Computed values

Within r2SCAN, Mn₂₇Co₂ in Cm (far pair) (remark: doubtful) is found to have a density of states within about 0.4 eV of the Fermi energy of 0.748 states/eV per atom, a spin polarization near E_F of -3.69 %, a total spin magnetic moment of the cell of 26.92 Bohr magnetons, a largest local spin magnetic moment μ_spin of 3.856 Bohr magnetons and a pair interaction energy (negative = attractive) of -1.037 eV.
A neutral lithium-on-manganese antisite defect in LiCu₃MnS₄ in P4̄3m (36-atom cell) was studied in PBEsol (remark: doubtful: the average over energy may be far from the value at the Fermi level itself, and can even change the other way), where its density of states within about 0.4 eV of the Fermi energy equals 0.472 states/eV per atom and its spin polarization near E_F equals 53.51 %.